{"compound": "tetragonal Pt5Al", "space_group": "P4/mmm", "system": "(110) surface, 9.8 Å film", "method": "LDA+SOC", "work function Φ [eV]": 5.60}
{"compound": "InGaSeTe", "system": "Pb_In in a sheet, 1 in 9", "method": "WC", "remark": "doubtful", "net μ_spin per cell [μB]": 0.454, "highest spin moment of any atom [μB]": 0.069}
{"compound": "Ta5Mn4Fe", "space_group": "P4/mmm", "system": "(110) surface, 8.6 Å film", "method": "HISS", "remark": "doubtful: it includes the strain energy of another functional's geometry", "γ_surf [J m-2]": 2.72}
{"compound": "rhombohedral KAcSeTe", "space_group": "R3m", "system": "neutral Se_Te, 28-atom cell", "method": "HSE", "calculated width of the largest electronic gap close to EF [eV]": 2.897, "calculated E_LUMO − E_HOMO [eV]": 2.897}
{"compound": "rhombohedral Ca2HgI4", "space_group": "R-3m", "system": "two-dimensional (2D) nanosheet, 2 layers", "method": "SCAN+rVV10", "CBM depth below vacuum [eV]": 2.79}
{"compound": "triclinic Ge3Si11C2", "space_group": "P1", "method": "r²SCAN", "lattice parameter a [Å]": 3.655, "cell parameter along the b axis [Å]": 6.386, "lattice constant c [Å]": 12.71}
{"compound": "hexagonal BaAuO2", "space_group": "P6_3/mmc", "system": "F_O, 1 in 16", "method": "r²SCAN+D3(BJ)", "ΔE_sub [eV]": -2.51}
{"compound": "tetragonal Fe5PtPdNi3", "space_group": "P4mm", "system": "(110) surface, 3.7 Å film", "method": "HSE", "work function Φ [eV]": 4.49}
{"compound": "hexagonal MnFe", "space_group": "P-6m2", "system": "Mo_Fe, 1 in 18", "method": "BEEF-vdW", "ΔE_sub [eV]": 0.61}
{"compound": "tetragonal Cs2NaLiTe2", "space_group": "P-4m2", "method": "r²SCAN", "c44 [GPa]": 5.34, "polycrystalline Poisson's ratio ν (Hill average)": 0.298, "aggregate compressional wave velocity VP [km/s]": 2.622, "speed of sound (shear waves, polycrystal) [km/s]": 1.406, "θD^el [K]": 138.6}
{"compound": "half-Heusler HfRuSb", "method": "r²SCAN", "DOS within ~0.2 eV of EF [states/eV per atom]": 1.159, "mean Fermi speed [10⁵ m/s]": 3.133}
{"compound": "monoclinic Si7C", "space_group": "Pm", "system": "P_Si (site 5 of 7), 3.57% P", "method": "HISS", "DOS within ~0.4 eV of EF [states/eV per atom]": 0.116}